Calculated properties

Compound & Symmetry & Case & Theory & Remark & Result \\
\hline
stannous selenide & #221 & - & HSE12 & doubtful & mean Fermi velocity 8.402 10⁵ m/s \\
YbPt & #221 & biaxially strained by +1.2% in the (111) plane & AM05 & - & mean Fermi velocity 0.374 10⁵ m/s \\
WMo & Fd-3m & - & rev-vdW-DF2 & doubtful & mean Fermi velocity 4.796 10⁵ m/s \\
MgBi & P63/mmc & on the lattice of LiBi & r2SCAN & - & mean Fermi velocity 8.627 10⁵ m/s \\
HfZr$_{2}$Cu & #123 & - & LDA & doubtful & mean Fermi velocity 3.118 10⁵ m/s \\
indium monobismuthide & #187 & ε_[0001] = -2%, uniaxial & PBEsol & - & mean Fermi velocity 10.07 10⁵ m/s; uniaxial stress, positive in tension -0.176 GPa \\
PbSiC$_{2}$ & #25 & - & rev-vdW-DF2 & doubtful & mean Fermi velocity 6.995 10⁵ m/s \\
ZrAl2N & Cmmm & - & HSE06 & doubtful & mean Fermi velocity 7.042 10⁵ m/s \\
RuIr & #164 & - & SCAN & - & mean Fermi velocity 5.635 10⁵ m/s \\
Hf$_{2}$GaC & #160 & - & r2SCAN & - & mean Fermi velocity 6.427 10⁵ m/s \\
V$_{2}$MoNi & #123 & under 1.5 GPa & PBEsol & doubtful & mean Fermi velocity 2.450 10⁵ m/s \\
Pd$_{2}$MnGa & #225 & under 20 GPa & PBEsol & - & mean Fermi velocity 6.283 10⁵ m/s; largest spin moment on one atom 3.571 μB \\
LiO & P63/mmc & started as wurtzite & MS2 & doubtful & mean Fermi velocity 1.931 10⁵ m/s \\
3R-niobium(IV) sulfide & - & uniaxial strain ∥ [11$\bar{2}$0]: +3%, transverse dimensions constant & r2SCAN+D3(BJ) & - & mean Fermi velocity 2.087 10⁵ m/s; energy relative to the unstrained cell 9.391 meV/atom; uniaxial stress, positive in tension 5.121 GPa \\
CrNi$_{3}$ & #47 & biaxially strained by +0.5% in the (001) plane & PBEsol & - & mean Fermi velocity 2.432 10⁵ m/s; largest spin moment on one atom 0.001 μB; energy relative to the unstrained cell 0.597 meV/atom; mean in-plane stress, positive in tension 2.333 GPa; spin polarisation near the Fermi level 3.76 % \\
tetra-auricupride (AuCu) & - & uniaxial strain ∥ [110]: +1.6%, transverse dimensions constant & r2SCAN & doubtful & mean Fermi velocity 9.955 10⁵ m/s \\